Calculated properties

The reaction C6H5FN* + H* → FC6H4NH2 at a full inhibitor layer of FC6H4NH2 (bound by FC6H4NH2 + OH* → C6H5NF* + H2O; 3.6 per nm²) on amorphous Al₂O₃ surface bearing 7.2 OH groups per nm² (slab cell with a surface area of 1.11 nm²) was studied in transition-state theory on r²SCAN+rVV10 (remark: this method missed its lab check on layers' densities and losses; one patch of a glass that a learned potential made; the slab has a lower form), where its Arrhenius activation energy of the forward reaction (250 °C) equals 0.73 eV, its log10 of the prefactor of the forward reaction in s⁻¹ (250 °C) equals 12.8, its log10 of the rate constant of the forward reaction in s⁻¹ (250 °C) equals 5.8, its log10 of the reverse rate constant in s⁻¹ (250 °C) equals 7.6, its Arrhenius activation energy of desorption of the gaseous product (250 °C) equals 1.03 eV and its log10 of the prefactor of desorption of the gaseous product in s⁻¹ (250 °C) equals 18.4.
Within transition-state theory on optB88-vdW//r²SCAN+rVV10, the reaction C2H5O* → C2H4 + O* + H* at a full inhibitor layer of ethanol (bound by EtOH + OH* → C2H5O* + H2O; 4.1 per nm²) on amorphous TiO₂ surface bearing 4.1 OH groups per nm² (slab cell with a surface area of 1.46 nm²) (remark: r2SCAN+rVV10 missed its lab check on layers' densities and losses; one patch of a glass that a learned potential made) is found to have a Arrhenius activation energy of the forward reaction (250 °C) of 1.52 eV, a log10 of the rate constant of the forward reaction in s⁻¹ (250 °C) of -2.3, a log10 of the reverse rate constant in s⁻¹ (250 °C) of -1.8, a Arrhenius activation energy of desorption of the gaseous product (250 °C) of 0.40 eV and a log10 of the rate constant of desorption of the gaseous product in s⁻¹ (250 °C) of 11.2.
Within transition-state theory on r²SCAN+rVV10, the reaction C3H9OSi* + H* → C3H10OSi at a full inhibitor layer of (dimethylamino)trimethylsilane (bound by SiMe3(NMe2) + H* → SiC3H9* + C2H7N; 3.4 per nm²) on amorphous InGaZnO₄ surface bearing 6.9 OH groups per nm² (slab cell with a surface area of 1.16 nm²) (remark: this method missed its lab check on layers' densities and losses; one patch of a glass that a learned potential made; the saddle may be that of another motion; the slab has a lower form) is found to have a Arrhenius activation energy of the forward reaction (250 °C) of 1.59 eV, a log10 of the prefactor of the forward reaction in s⁻¹ (250 °C) of 13.4, a log10 of the rate constant of the forward reaction in s⁻¹ (250 °C) of -1.9 and a log10 of the reverse rate constant in s⁻¹ (250 °C) of 10.9.
Within transition-state theory on ωB97M-V//r²SCAN+rVV10, the reaction C3H9OSi* + H* → C3H10OSi at a full inhibitor layer of hexamethyldisilazane (bound by SiMe3(NHSiMe3) + H* → SiC3H9* + SiC3H11N; 2.8 per nm²) on amorphous SiO₂ surface bearing 4.1 OH groups per nm² (slab cell with a surface area of 1.45 nm²) (remark: r2SCAN+rVV10 missed its lab check on layers' densities and losses; a lower path may exist; an unconfirmed saddle; one patch of a glass that a learned potential made; the slab has a lower form; with estimated vibrations) is found to have a Arrhenius activation energy of the forward reaction (250 °C) of 1.56 eV, a log10 of the rate constant of the forward reaction in s⁻¹ (250 °C) of -1.6 and a log10 of the reverse rate constant in s⁻¹ (250 °C) of 10.8.
Within transition-state theory on r²SCAN+rVV10, the reaction C4H11N* → C4H8 + H2N* + H* at a full inhibitor layer of butylamine (bound by BuNH2 → C4H11N*; 1.7 per nm²) on non-crystalline Si₃N₄ with 4.3 surface NH₂ and 4.3 surface NH per square nanometer (slab cell with a surface area of 1.16 nm²) (remark: this method missed its lab check on layers' densities and losses; its edge-sharing tetrahedra may be unusually reactive; one patch of a glass that a learned potential made; other bonds change too; the initial surface has a lower form; the slab has a lower form) is found to have a Arrhenius activation energy of the forward reaction (250 °C) of 1.14 eV, a log10 of the prefactor of the forward reaction in s⁻¹ (250 °C) of 12.8 and a log10 of the rate constant of the forward reaction in s⁻¹ (250 °C) of 1.8.
The reaction C4H12NOSi* + H* → C4H13NOSi at a full inhibitor layer of bis(dimethylamino)dimethylsilane (bound by SiMe2(NMe2)2 + H* → SiC4H12N* + C2H7N; 2.3 per nm²) on hydroxylated m-ZrO₂(-111) with 4.5 bridging OH/nm² (slab cell with a surface area of 1.33 nm²) was studied in transition-state theory on HSE06-D3(BJ)//r²SCAN+rVV10 (remark: r2SCAN+rVV10 missed its lab check on layers' densities and losses), where its Arrhenius activation energy of the forward reaction (250 °C) equals 0.70 eV, its log10 of the rate constant of the forward reaction in s⁻¹ (250 °C) equals 6.0, its log10 of the reverse rate constant in s⁻¹ (250 °C) equals 13.0, its Arrhenius activation energy of desorption of the gaseous product (250 °C) equals 1.84 eV and its log10 of the rate constant of desorption of the gaseous product in s⁻¹ (250 °C) equals 2.7.
The reaction C2H5O* + H* → EtOH at a full inhibitor layer of ethanol (bound by EtOH + OH* → C2H5O* + H2O; 3.4 per nm²) on a-WO₃ surface (4.1 OH nm⁻²) representing the native oxide of tungsten (slab cell with a surface area of 1.46 nm²) was studied in transition-state theory on r²SCAN+rVV10 (remark: this method missed its lab check on layers' densities and losses; may be too low, as electrons probably enter the slab's coarsely sampled conduction band; one patch of a glass that a learned potential made), where its Arrhenius activation energy of the forward reaction (250 °C) equals 0.18 eV, its log10 of the prefactor of the forward reaction in s⁻¹ (250 °C) equals 12.9, its log10 of the rate constant of the forward reaction in s⁻¹ (250 °C) equals 11.2, its Arrhenius activation energy of desorption of the gaseous product (250 °C) equals 1.83 eV, its log10 of the prefactor of desorption of the gaseous product in s⁻¹ (250 °C) equals 18.5 and its log10 of the rate constant of desorption of the gaseous product in s⁻¹ (250 °C) equals 0.9.
Within transition-state theory on rev-vdW-DF2//r²SCAN+rVV10, the reaction C4H12NOSi* + H* → C4H13NOSi at a full inhibitor layer of bis(dimethylamino)dimethylsilane (bound by SiMe2(NMe2)2 + H* → SiC4H12N* + C2H7N; 1.4 per nm²) on Cu₂O(100) with 5.6×10¹⁴ cm⁻² bridging OH (copper native oxide model) (slab cell with a surface area of 1.43 nm²) (remark: r2SCAN+rVV10 missed its lab check on layers' densities and losses; a higher saddle may lie on the way; the saddle may be that of another motion) is found to have a Arrhenius activation energy of the forward reaction (250 °C) of 2.00 eV, a log10 of the rate constant of the forward reaction in s⁻¹ (250 °C) of -6.8 and a log10 of the reverse rate constant in s⁻¹ (250 °C) of 11.3.
Within transition-state theory on HSE06-D3(BJ)//r²SCAN+rVV10, the reaction C5H7O2* + H* → Hacac at a full inhibitor layer of acetylacetone (enol) (bound by Hacac + OH* → C5H7O2* + H2O; 2.8 per nm²) on wurtzite CoO(0001) with 5.7 bridging OH per nm² (a model of cobalt's native oxide) (1.40 nm² cell) (remark: r2SCAN+rVV10 missed its lab check on layers' densities and losses) is found to have a Arrhenius activation energy of the forward reaction (250 °C) of 2.15 eV, a log10 of the rate constant of the forward reaction in s⁻¹ (250 °C) of -7.8, a log10 of the reverse rate constant in s⁻¹ (250 °C) of 10.7, a Arrhenius activation energy of desorption of the gaseous product (250 °C) of 1.18 eV and a log10 of the rate constant of desorption of the gaseous product in s⁻¹ (250 °C) of 6.9.
Within transition-state theory on r²SCAN+rVV10, the reaction C2H3O2* → C2H3O* + O* at a full inhibitor layer of acetic acid (bound by AcOH → C2H3O2* + ½ H2; 7.4 per nm²) on pristine W(110) (slab cell with a surface area of 1.48 nm²) (remark: this method missed its lab check on layers' densities and losses) is found to have a Arrhenius activation energy of the forward reaction (250 °C) of 2.15 eV, a log10 of the prefactor of the forward reaction in s⁻¹ (250 °C) of 13.3, a log10 of the rate constant of the forward reaction in s⁻¹ (250 °C) of -7.5 and a log10 of the forward rate per site in s⁻¹, ignoring the reverse reaction (250 °C) of -7.5.
The reaction C2H5S* → C2H4 + SH* at a full inhibitor layer of ethanethiol (bound by EtSH → C2H5S* + ½ H2; 6.1 per nm²) on pristine Cu(111) (slab cell with a surface area of 1.48 nm²) was studied in transition-state theory on r²SCAN+rVV10 (remark: this method missed its lab check on layers' densities and losses; with estimated vibrations), where its Arrhenius activation energy of the forward reaction (250 °C) equals 1.65 eV, its log10 of the prefactor of the forward reaction in s⁻¹ (250 °C) equals 13.3, its log10 of the rate constant of the forward reaction in s⁻¹ (250 °C) equals -2.5 and its log10 of the reverse rate constant in s⁻¹ (250 °C) equals 7.5.
Within transition-state theory on optB88-vdW//r²SCAN+rVV10, the reaction C2H5S* → C2H5* + S* at a full inhibitor layer of diethyl sulfide (bound by Et2S → C2H5S* + C2H5*; 2.6 per nm²) on pristine Mo(110) (slab cell with a surface area of 1.54 nm²) (remark: r2SCAN+rVV10 missed its lab check on layers' densities and losses; other bonds change too; the reference surface relaxed to a lower form) is found to have a Arrhenius activation energy of the forward reaction (250 °C) of 0.40 eV, a log10 of the rate constant of the forward reaction in s⁻¹ (250 °C) of 9.6 and a log10 of the forward rate per site in s⁻¹, ignoring the reverse reaction (250 °C) of 9.6.
Within transition-state theory on optB88-vdW//r²SCAN+rVV10, the reaction C5H7O2* + H* → Hacac at a full inhibitor layer of acetylacetone (enol) (bound by Hacac + OH* → C5H7O2* + H2O; 3.1 per nm²) on amorphous Ta₂O₅ surface bearing 4.7 OH groups per nm² (slab cell with a surface area of 1.27 nm²) (remark: r2SCAN+rVV10 missed its lab check on layers' densities and losses; a higher saddle may lie on the way; one patch of a glass that a learned potential made; other bonds change too; the slab has a lower form) is found to have a Arrhenius activation energy of the forward reaction (250 °C) of 1.12 eV and a log10 of the rate constant of the forward reaction in s⁻¹ (250 °C) of 2.6.
Within transition-state theory on r²SCAN+rVV10, the reaction C2H3O2* → CH3* + CO2 at a full inhibitor layer of acetic acid (bound by AcOH → C2H3O2* + ½ H2; 7.6 per nm²) on pristine Ru(0001) (slab cell with a surface area of 1.57 nm²) (remark: this method missed its lab check on layers' densities and losses; other bonds change too; with estimated vibrations) is found to have a Arrhenius activation energy of the forward reaction (250 °C) of 2.98 eV, a log10 of the prefactor of the forward reaction in s⁻¹ (250 °C) of 13.0, a log10 of the rate constant of the forward reaction in s⁻¹ (250 °C) of -15.7 and a log10 of the reverse rate constant in s⁻¹ (250 °C) of 11.8.
Within transition-state theory on ωB97M-V//r²SCAN+rVV10, the reaction C6H11O* + H* → C6H12O at a full inhibitor layer of 3-hexyne (bound by hexyne + H* → C6H11*; 2.5 per nm²) on amorphous HfO₂ surface bearing 6.7 OH groups per nm² (slab cell with a surface area of 1.19 nm²) (remark: r2SCAN+rVV10 missed its lab check on layers' densities and losses; one patch of a glass that a learned potential made) is found to have a Arrhenius activation energy of the forward reaction (250 °C) of 0.58 eV, a log10 of the rate constant of the forward reaction in s⁻¹ (250 °C) of 7.9, a log10 of the reverse rate constant in s⁻¹ (250 °C) of 10.9, a Arrhenius activation energy of desorption of the gaseous product (250 °C) of 1.25 eV and a log10 of the rate constant of desorption of the gaseous product in s⁻¹ (250 °C) of 6.0.
The reaction C3H9OSi* + H* → C3H10OSi at a full inhibitor layer of (dimethylamino)trimethylsilane (bound by SiMe3(NMe2) + H* → SiC3H9* + C2H7N; 2.7 per nm²) on Mo native oxide, modeled as a-MoO₃ with 4.1 OH/nm² (slab cell with a surface area of 1.46 nm²) was studied in transition-state theory on HSE06-D3(BJ)//r²SCAN+rVV10 (remark: r2SCAN+rVV10 missed its lab check on layers' densities and losses; an approximate top, which may be no true saddle; one patch of a glass that a learned potential made; with estimated vibrations), where its Arrhenius activation energy of the forward reaction (250 °C) equals 0.81 eV, its log10 of the rate constant of the forward reaction in s⁻¹ (250 °C) equals 5.7 and its log10 of the reverse rate constant in s⁻¹ (250 °C) equals 7.6.
Within transition-state theory on r²SCAN+rVV10, the reaction C2H3O2* → CH3* + CO2 at a full inhibitor layer of acetic acid (bound by AcOH → C2H3O2* + ½ H2; 5.6 per nm²) on clean TiN(100) surface (slab cell with a surface area of 1.78 nm²) (remark: this method missed its lab check on layers' densities and losses; a higher saddle may lie on the way; with estimated vibrations) is found to have a Arrhenius activation energy of the forward reaction (250 °C) of 2.58 eV, a log10 of the prefactor of the forward reaction in s⁻¹ (250 °C) of 13.3, a log10 of the rate constant of the forward reaction in s⁻¹ (250 °C) of -11.5 and a log10 of the reverse rate constant in s⁻¹ (250 °C) of 9.1.